formula	symmetry	case	observed	method	remark	result
Ag3Al	Imm2	-	-	DFT (PBEsol)	without LO-TO splitting	ω_max(Γ) 241 cm-1
orthorhombic LaInO3	Pnma	uniaxial strain ε = -2.25% along [100]	-	r2SCAN meta-GGA	-	maximum first-shell bond length around oxygen 2.494 Å; average strain perpendicular to the loading direction 0.812 %
BeCdHgSe3	Cm	-	-	r2SCAN meta-GGA	-	hole effective mass m_h* harmonically averaged over directions 0.247 mₑ
InAl7N5AsP2	Pm	uniaxial strain ε = -2% along [010]	-	r²SCAN+D3(BJ)+SOC	-	calculated bandgap 0.00 eV
Ni2Al	Cmc2_1	at 10 GPa	-	optB86b-vdW	-	density of electronic states g(E) within roughly 0.2 eV on either side of the Fermi level 0.702 states/eV per atom
4H-ZnS	P6_3mc	uniaxial strain ε = -2.4% along [11-20]	-	DFT-LDA	-	total energy per atom referenced to zero strain 3.372 meV per atom; axial stress under uniaxial loading (tensile positive) -2.373 GPa
Hg2Zn3STe4	R3m	-	-	Stillinger-Weber (force field)	-	V/N 28.2 Å³ per atom
ZnSiN2	R-3m	-	ZnSiN2 (Pna21): refractive index = 2.179 (film, at 676.4 nm, in the basal plane, TE min guided mode, assumed to be n_x)	DFT (PBEsol)	-	frequency of the lowest Γ-point optical mode (negative values denote imaginary frequencies) 94.48 cm-1; one-third of the trace of the high-frequency dielectric tensor 6.738; κ_l,avg (300 K) 12.62 W/m-K; phonon thermal conductivity κ_ph in the plane normal to c at room temperature 16.11 W/m-K; κ_l,avg (300 K, no isotope scattering) 12.90 W/m-K; direction-averaged n(0) 2.596
BaMoO4	I4_1/amd	-	-	DFT (PBEsol)	-	direction-averaged n(0) 1.790; birefringence Δn (n_e − n_o) 0.133
RbIn4I5	I4/m	-	-	DFT-LDA	-	V/N 39.0 Å³ per atom
Cs2K2Mg4Bi3Sb	I4mm	-	-	HSE06 hybrid DFT	-	formation energy per atom -0.60 eV atom⁻¹
Ta2Co	I4/mcm	+2% biaxial strain in the (110) plane	-	r2SCAN meta-GGA	-	frequency of the lowest Γ-point optical mode (negative values denote imaginary frequencies) 91.15 cm-1
MgSc3Cu2	P4/mmm	cell parameters taken from MgSc3Ru2	-	HISS+SOC	-	density of electronic states g(E) within roughly 0.2 eV on either side of the Fermi level 0.454 states/eV per atom
CaV2O6	C2/m	uniaxial strain ε = +0.5% along [001]	-	DFT (PBEsol)	-	total energy per atom referenced to zero strain 0.109 meV per atom; axial stress under uniaxial loading (tensile positive) 0.291 GPa
Ba4Pd4Te3Se	Imm2	(010)-plane biaxial strain: +2%	-	r2SCAN meta-GGA	-	V/N 29.2 Å³ per atom
LaZnPO	R-3m	-	LaZnPO (P4/nmm): band gap = 1.5 eV (approximate)	HSE03	-	calculated smallest direct gap 1.823 eV; hole effective mass m_h* harmonically averaged over directions 0.402 mₑ; G_H 55.75 GPa; VRH Young's modulus 140.3 GPa; c11 179.5 GPa; c12 66.07 GPa
MgWS4	P2/c	(100)-plane biaxial strain: -4.5%	-	PET-MAD-S 1.6 (machine-learned potential)	-	V/N 19.4 Å³ per atom
Hf2Ti2N3	Imm2	-	-	HSE12	-	calculated bandgap 0.00 eV
Mg4NbBiN6	Cm	-	-	DFT (PBEsol)	-	calculated smallest direct gap 1.575 eV
Mg6In2N	Fm-3m	-	-	DFT-LDA	-	formation energy per atom -0.35 eV atom⁻¹
MnPtCl6	R-3	-	-	HSE06 hybrid DFT	-	magnetization M 0.00 Bohr magnetons per atom
MgNi3S4	P-43m	-	-	HSE06 hybrid DFT	-	density of electronic states g(E) within roughly 0.2 eV on either side of the Fermi level 0.535 states/eV per atom
MgCdZnTeO6	R3	-	-	r²SCAN+D3(BJ)-ATM	-	frequency of the lowest Γ-point optical mode (negative values denote imaginary frequencies) 115.9 cm-1; one-third of the trace of the high-frequency dielectric tensor 3.836; direction-averaged n(0) 1.958; birefringence Δn (n_e − n_o) -0.058
In2Ga2S3Te	P3m1	-	-	DFT-LDA	-	formation energy per atom -0.51 eV atom⁻¹